DFT results

* Hg5Cu3 in P4/mmm, no. 123: HSEsol (remark: doubtful: it relaxed to a cell whose proportions differ from the given one's by over 8%) volume 17.2 Å³/atom